Mode I cleavage on (10-10) in ZnO (P63mc) (wurtzite structure, cut between atomic planes 1.87 Å apart, with Zn and O outermost on both sides) was studied in r²SCAN (remark: on a k-mesh that may miss the band edges), where its computed bandgap at a rigid opening displacement of 1.4 Å equals 0.83 eV, its computed bandgap at a rigid opening displacement of 1.9 Å equals 0.76 eV, its computed bandgap at a rigid opening displacement of 2.6 Å equals 0.76 eV and its computed bandgap at a rigid opening displacement of 3.6 Å equals 0.81 eV.

the titanium–gallium neutral-atom pair in isolation (lowest electronic state found, spin-unrestricted) was studied in scalar-relativistic PBE0 (remark: unlike r2SCAN's), where its number of excess majority-spin electrons at a distance of 0.45 Å equals 1 and its number of excess majority-spin electrons at a distance of 1.1 Å equals 3.

the Si vacancy on Ru/Si-terminated CsCl-type RuSi(211) (ideal cut) was studied in r2SCAN + transition-state theory with r2SCAN vibrations (remark: this method missed its lab check on pure metals' adatoms; this ideal face wouldn't be stable in equilibrium), where its log10 of the defect diffusivity perpendicular to [01-1] in cm²/s at 300 °C equals -19.9, its log₁₀ δD (surface mass transport, cm³/s, 100 °C, across [01-1], stoichiometric) equals -65.7, its log₁₀ δD (surface mass transport, cm³/s, 300 °C, across [01-1], stoichiometric) equals -46.0 and its log₁₀ δD (surface mass transport, cm³/s, 400 °C, across [01-1], stoichiometric) equals -40.6.

An O atom (neighbours Ga at 1.83 Å (which has 4 O), Zn at 1.97 Å (6 O), In at 2.08 Å (4 O); 3.33 Å from the defect) at an O vacancy (charge +1; the missing O was bonded to 1 In, 1 Ga and 1 Zn; nearest metals In at 2.0 Å, Ga at 2.1 Å, Zn at 2.2 Å, Ga at 3.3 Å and Ga at 3.7 Å) in non-crystalline In–Ga–Zn oxide with [In]:[Ga]:[Zn] = 1:4:1 was studied in r²SCAN (remark: not checked against measurements; a learned potential made the glass; this form is never the stable one in HSE06), where its ¹⁷O Fermi contact term equals -44.9 MHz, its principal ¹⁷O HFCC (smallest in magnitude) equals -35.7 MHz, its intermediate-magnitude principal value of the ¹⁷O hyperfine tensor equals -36.0 MHz and its ¹⁷O hyperfine coupling Azz (largest-magnitude principal value) equals -62.9 MHz.

Within optB88-vdW//rev-vdW-DF2, the reaction SiCl3OC(CH3)(CHC(CH3)(O))* → SiCl2OC(CH3)(CHC(CH3)(O))* + Cl* on Si-terminated PtSi(011) (axes b < a < c) (remark: not checked against measurements; a lower, chelated state may have been missed) is found to have a reaction energy with each species adsorbed separately of -1.21 eV.

Within HSE06 band edges on the r2SCAN+rVV10 line-up, a shorted VN/KNbO3/VN ferroelectric capacitor (tetragonal P4mm film, all layers (001)-oriented) (17 cation planes thick, ending in KO, rock-salt VN strained to fit the film, abrupt single-domain model, polarity named as it started) (remark: this method missed its lab check; the film lost most of its polarization as it relaxed; carriers spilled into the film in r2SCAN+rVV10, so barriers and fields reflect a pinned band edge, not the interface; rough, as the potential in the film isn't linear) is found to have an electron SBH at the interface on the tail side of the polarization vector of -0.29 eV, an n-type Schottky barrier with polarisation pointing towards the interface of -0.31 eV, a p-type SBH (polarization away from the interface) of 3.16 eV and a Φp (P pointing toward the interface) of 3.18 eV.

aqueous Si-N acid hydrolysis of Si(OH)3-NHSiF3 (SiN cluster model) with H3O⁺ (3 further explicit waters, etchant at 1 mol/L, associative path) was studied in r2SCAN-D4/SMD//B3LYP-D4 (remark: this method missed its lab check; probably too high, as the hydronium must stay beside the bond), where its free energy of the pre-reaction complex with respect to the isolated reactants at 25 °C equals 26.3 kJ/mol, its relative Gibbs energy of TS1 (Si-O formation, 25 °C, separated reactants taken as zero) equals 77.6 kJ/mol, its Gibbs free energy change for forming the intermediate adduct from the separated reactants at 25 °C equals 50.4 kJ/mol, its ΔG(TS2, Si–N cleavage + H transfer) vs. separated reactants at 25 °C equals 45.9 kJ/mol and its Gibbs free energy of the product complex relative to the separated reactants at 25 °C equals 5.5 kJ/mol.

a single gas-phase pair of neutral W atoms (lowest electronic state found, head-on collision, by centre-of-mass energy) was studied in scalar-relativistic PBE0 (remark: not checked against measurements), where its turning-point distance for a collision energy of 300 eV equals 0.975 angstrom, its turning-point distance for a collision energy of 1000 eV equals 0.755 angstrom and its turning-point distance for a collision energy of 3000 eV equals 0.576 angstrom.

A Ga atom (neighbours O at 1.80, 1.84 and 1.91 Å; H at 1.65 Å; nearest metal Zn at 3.15 Å; 1.65 Å from the defect) at an O vacancy holding one H (charge -1; as H on metal; the missing O was bonded to 2 In, 1 Ga and 1 Zn; nearest metals Ga at 2.0 Å, In at 2.2 Å, In at 2.2 Å, Zn at 2.3 Å and In at 3.4 Å) in amorphous In-Ga-Zn oxide (In:Ga:Zn = 5:1:3) was studied in r²SCAN (remark: not checked against measurements; a learned potential made the glass; it may ionize in a larger cell; metals trap two of the electrons, and in HSE06 such forms are almost never as stable as charge +1; without the cell's charged background, about 0.2 eV higher per unit of positive charge; with the core hole its sign may differ), where its Ga 1s BE shift (initial state only) vs. mean Ga BE of the defect-free film equals 0.05 eV and its initial-state ΔBE(Ga 1s) vs. the same atom without the defect equals -0.14 eV.

Pyridine adsorbed on amorphous MoO3 with 4.1 OH per nm² (a model of molybdenum's native oxide) (1.46 nm² cell) was studied in optB88-vdW//r2SCAN+rVV10 (remark: not checked against measurements; one patch of a glass that a learned potential made), where its non-dissociative adsorption energy (negative if bound) equals -0.99 eV.

Al(CH3)3Cl* ⟶ Al(CH3)3* + Cl* at the Al-terminated (110) facet of γ-phase TiAl was studied in optB88-vdW//rev-vdW-DF2 (remark: this method puts whole depositions too far uphill), where its reaction energy with each species adsorbed separately equals -0.10 eV.

Within a collision-limit estimate on ωB97M(2)//PBE0-D3(BJ), the gas-phase reaction WCl4(NMe2)2 → WCl4(NMe2) + NMe2 (remark: not checked against measurements) is found to have a log10 of the upper-bound first-order rate constant (s⁻¹) in the high-pressure limit at 200 °C of -4.8, a log10 of the upper-bound first-order rate constant (s⁻¹) in the high-pressure limit at 300 °C of -0.4 and a log10 of the upper-bound first-order rate constant (s⁻¹) in the high-pressure limit at 400 °C of 2.6.

In2IrLi (Fm-3m) (r2SCAN structure) was studied in LAK, where its G/A (ballistic) across (001) equals 0.774 ×10¹⁵ S/m², its G/A (ballistic) across (110) equals 0.759 ×10¹⁵ S/m² and its G/A (ballistic) across (111) equals 0.768 ×10¹⁵ S/m².

Ga-substituted SiGe (F-43m, Si-site dopant fraction 6.25%, dopant concentration 1.5×10²¹ cm⁻³) (ordered alloy, periodic array of neutral dopants, at the undoped r2SCAN lattice, no spin-orbit coupling) was studied in TASK on r2SCAN geometries (remark: not checked against measurements), where its EV − EF (undoped host with the same number of holes in jellium) equals 0.499 eV.

Within HSE06-D3(BJ)//r2SCAN+rVV10, the reaction O-H* + MoO2Cl2 → O-MoO2Cl* + HCl at a full inhibitor layer of acetylacetone (enol) (bound by Hacac + OH* → C5H7O2* + H2O; 2.0 per nm²), less one molecule per cell, on a-TiO2 with a surface OH coverage of 4.1 per nm² (1.46 nm² cell) (remark: not checked against measurements; one patch of a glass that a learned potential made) is found to have a reaction energy between isolated reactants and isolated products of -0.66 eV.

the oxygen–iodine neutral-atom pair in isolation (lowest electronic state found, head-on collision, by centre-of-mass energy) was studied in scalar-relativistic MP2 (remark: not checked against measurements), where its turning-point distance for a collision energy of 1000 eV equals 0.4746 angstrom and its turning-point distance for a collision energy of 3000 eV equals 0.3073 angstrom.

Within binary-encounter-Bethe (BEB) theory on Hartree-Fock orbitals with an ωB97M-V threshold, gaseous NOI (name: iodooxonitrogen) (remark: not checked against measurements) is found to have an electron-impact total ionization cross section (TICS) at 70 eV of 8.01 Å², an electron-impact total ionization cross section (TICS) at 100 eV of 7.62 Å², an electron-impact total ionization cross section (TICS) at 200 eV of 5.91 Å², an electron-impact total ionization cross section (TICS) at 500 eV of 3.42 Å² and an electron-impact total ionization cross section (TICS) at 1000 eV of 2.07 Å².

ZrO2:Mg (Pca2₁, 6.25% cation-site substitution, 3.12% of O sites vacant for charge balance) ((001) film at +2% biaxial strain, one quasi-random Zr30Mg2O62 cell, single domain, axis 1 the long one and 3 along the polarization as counted from fluorite) was studied in r²SCAN (remark: not checked against measurements; the polar phase is strongly distorted), where its e33 equals -1.95 C m⁻², its e31 equals -3.35 C m⁻², its e32 equals -3.06 C m⁻², its e15 equals -0.31 C m⁻² and its e24 equals 0.72 C m⁻².

Within r2SCAN+rVV10, the etch step HF(g) → F (on 1 Ti) + H (on 1 C) (HF breaking its H-F bond) on clean TiC(100) surface (1.21 nm² cell) is found to have a Bader charge of the reacting Ti atom at the transition state of 1.85 e, a Bader charge of the reacting C atom at the transition state of -1.77 e, a Bader charge of the reacting F atom at the transition state of -0.75 e and a Bader charge of the reacting H atom at the transition state of 0.54 e.

Within PBEsol (partly with r2SCAN force constants) + T-matrix and Boltzmann transport, the H_i defect in c-BN (charge -1, no free-carrier scattering, 1e20 defects/cm³) (remark: the same calculation in r2SCAN missed its lab check on dopants that give free carriers; the defect's scattering is probably a little low) is found to have a κ_lat(200 K) of 842 W m⁻¹ K⁻¹, a κ_lat(400 K) of 349 W m⁻¹ K⁻¹ and a κ_lat(600 K) of 279 W m⁻¹ K⁻¹.

Within transition-state theory on optB88-vdW//r2SCAN+rVV10 (no better than guessing on published processes), the initial uptake of RuO4 after the inhibitor (dimethylamino)trimethylsilane (100 Pa; a full layer wherever it stays) on bare Ru(0001) surface relative to amorphous SiO2 with 4.1 OH nm⁻² (precursor at 10 Pa) (remark: r2SCAN+rVV10 missed its lab check on sticking probabilities; first steps on ideal surfaces, not a film's selectivity; one patch of a glass that a learned potential made; the slab has a lower form; this approach missed its lab check on selectivity; uptake on Ru(0001) may be too high; uptake on SiO2 may be too high) is found to have a log10 of the relative uptake rate on Ru(0001) versus SiO2 at 150 °C of 12.8 and a log10 of the relative uptake rate on Ru(0001) versus SiO2 at 250 °C of 11.5.

Within RPBE//rev-vdW-DF2, the reaction Ru(dmbd)(CO)3* → Ru(CH3C(CH)C(CH2)CH3)(CO)3* + H* on Ru(0001) precovered with 7.5 O per nm² (1.59 nm² cell, dmbd: 2,3-dimethylbutadiene) (remark: an adsorbed state may be short-lived; the reactant is unbound in this method, so this means little) is found to have a transition-state energy relative to the adsorbed reactant of 0.92 eV.

gaseous ZrCpF3 (name: (cyclopentadienyl)trifluorozirconium) was studied in PBE0-D3(BJ)//ωB97X-D3(BJ) (remark: not checked against measurements), where its VIE equals 9.78 eV, its AIE equals 9.20 eV, its adiabatic electron affinity equals 0.18 eV and its E(neutral) − E(anion) at the anion's equilibrium geometry equals 1.11 eV.

A Ga atom (neighbours O at 1.88, 1.88, 1.97 and 2.02 Å; H at 1.79 Å; nearest metal Zn at 2.94 Å; 1.53 Å from the defect) at an O vacancy holding one H (charge +1; as H on metal; the missing O was bonded to 2 In and 1 Ga; nearest metals Ga at 1.5 Å, In at 2.2 Å, In at 2.7 Å, Ga at 3.5 Å and Ga at 3.6 Å) in amorphous InGaZnO4 (cooled at 270 K/ps) was studied in r²SCAN (remark: not checked against measurements; a learned potential made the glass; without the cell's charged background, about 0.2 eV higher per unit of positive charge; with the core hole its sign may differ), where its Ga 1s BE shift (initial state only) vs. mean Ga BE of the defect-free film equals 0.46 eV and its initial-state ΔBE(Ga 1s) vs. the same atom without the defect equals 0.16 eV.